Compound & Symmetry & Case & Method & Remark & Result \\
\hline
Pt4GeSi & Cmmm & neutral Ge vacancy, 24-atom cell & DFT (PBE) & - & D(E) averaged from about 0.4 eV below to about 0.4 eV above E$_F$ 0.346 states/eV per atom \\
Zr$_2$TiN$_3$ & P2/m, #10 & - & DFT (PBEsol) & - & D(E) averaged from about 0.4 eV below to about 0.4 eV above E$_F$ 0.375 states/eV per atom \\
CoAgCu & P3m1, #156 & iron dopant on a cobalt site (Fe$_{Co}$), sublattice concentration 1/9 & DFT (PBEsol) & not the ground state & D(E) averaged from about 0.4 eV below to about 0.4 eV above E$_F$ 0.818 states/eV per atom; near-E$_F$ spin polarization -64.23 %; M$_{tot}$ per cell 15.93 Bohr magnetons; highest spin moment of any atom 2.839 Bohr magnetons \\
Ta$_2$AsP & Imm2, #44 & neutral phosphorus-on-arsenic antisite (P$_{As}$), 36 atoms per supercell & SCAN & - & D(E) averaged from about 0.4 eV below to about 0.4 eV above E$_F$ 0.173 states/eV per atom \\
Ti$_2$TaNbO$_8$ & Immm, #71 & - & LAK & - & D(E) averaged from about 0.4 eV below to about 0.4 eV above E$_F$ 0.346 states/eV per atom; near-E$_F$ spin polarization 78.70 %; highest spin moment of any atom 0.728 Bohr magnetons \\
Zr$_3$TiC$_4$ & Pm$\bar{3}$m, #221 & neutral carbon-site vacancy (V$_{C}$) (next to 6 Zr), 32 atoms per supercell & DFT-LDA & - & D(E) averaged from about 0.4 eV below to about 0.4 eV above E$_F$ 0.216 states/eV per atom \\
CoPtSi$_2$ & Pmc2$_1$, #26 & indium dopant on a silicon site (In$_{Si}$) (next to 4 Co, 2 Pt and 2 Si), 25% In doping & DFT (PBEsol) & - & D(E) averaged from about 0.4 eV below to about 0.4 eV above E$_F$ 0.499 states/eV per atom \\
LaPt3Ga2 & P6/mmm & Al substituting for Ga, 8.33% Al & r2SCAN meta-GGA & doubtful & D(E) averaged from about 0.4 eV below to about 0.4 eV above E$_F$ 0.364 states/eV per atom \\
Ca$_3$ZnCu$_2$O$_6$ & P2/m, #10 & nitrogen dopant on an oxygen site (N$_{O}$) (site 3 of 4), 16.7% N doping & r2SCAN meta-GGA & - & D(E) averaged from about 0.4 eV below to about 0.4 eV above E$_F$ 0.217 states/eV per atom \\
CuGaS2 & P4/mmm & - & r2SCAN meta-GGA & - & D(E) averaged from about 0.4 eV below to about 0.4 eV above E$_F$ 0.357 states/eV per atom \\
PtPdSi & F-43m & - & DFT (PBE) & - & D(E) averaged from about 0.4 eV below to about 0.4 eV above E$_F$ 0.390 states/eV per atom \\
CaAg & Cmcm, #63 & - & r2SCAN+D3(BJ) & - & D(E) averaged from about 0.4 eV below to about 0.4 eV above E$_F$ 0.523 states/eV per atom \\